hexagonal cadmium monosulfide; r²SCAN+rVV10; mass density: 4.79 g cm⁻³; energy above the lowest-energy combination of other phases: -395 meV per atom; cohesive energy: 2.99 eV per atom; vs experiment: density 4.82 g/cm³ (hexagonal, 298 K), cohesive energy 128 kcal/mol
RbScF4 (Cmcm), (100) surface; r²SCAN+rVV10; surface energy: 0.48 J/m^2
orthorhombic Tb3Co2Zn3 (No. 63), wavelength: 633, thickness: 10; r²SCAN, for the best-conducting or the mean polarisation; ħω_p of the lowest plasmon (most conductive polarisation or polarisation average): 13.71 eV
tetragonal Cs3P7 (No. 76); DFT (r2SCAN); shear modulus of elasticity: 5 GPa; elastic modulus (E): 14 GPa
hexagonal ZrAuCd (No. 194); DFT (r2SCAN); calculated energy band gap: 0.00 eV
HgIn2Se3 (C2/m); r²SCAN+rVV10; B0: 18 GPa
monoclinic Ge5Te6 (No. 15), (010) surface; DFT (r2SCAN); IP: 4.65 eV
orthorhombic Si2(CN2)N2 (No. 41); hybrid DFT (HSE06); calculated energy band gap: 5.78 eV
rock-salt vanadium(IV) carbide (No. 225); DFT (r2SCAN); ΔEf: -0.53 eV per atom; vs experiment: formation enthalpy -102.6 kJ/mol (298 K)
monoclinic K3AlO3 (No. 12); hybrid DFT (HSE06); calculated minimum direct band gap: 4.54 eV; mass density: 2.62 g cm⁻³; energy above the lowest-energy combination of other phases: -22 meV per atom
monoclinic Nd5Se7 (No. 12); DFT (r2SCAN); mass density: 6.14 g cm⁻³; energy above the lowest-energy combination of other phases: 15 meV per atom; total DOS at the Fermi energy: 0.13 per eV per atom
monoclinic CrGa2 (No. 15), wavelength: 633, thickness: 10; r²SCAN, for the best-conducting or the mean polarisation (remark: above a zero of ε1 at 0.88 eV that is too damped to count); ħω_p of the lowest plasmon (most conductive polarisation or polarisation average): 15.12 eV
Zn2SnGeP4 (I-4); AMSET without the carriers' screening of phonons (r²SCAN's bands fitted to HSE06's, with spin-orbit coupling); AMSET thermopower at n = 10¹⁹ cm⁻³ and T = 600 K: -400 uV/K; inverse electron lifetime due to polar phonons in the impurity-free crystal at 600 K: 28.2 per ps
orthorhombic MgAl2SiN4 (No. 31); hybrid DFT (HSE06); average volume per atom: 10.5 A^3/atom
monoclinic In2BiSe (No. 14); r²SCAN+rVV10; net magnetization: 0.00 μB per atom
tetragonal TbMn4Al8 (No. 139); DFT (r2SCAN); mass density: 4.91 g cm⁻³; energy above the lowest-energy combination of other phases: -9 meV per atom; total DOS at the Fermi energy: 0.30 per eV per atom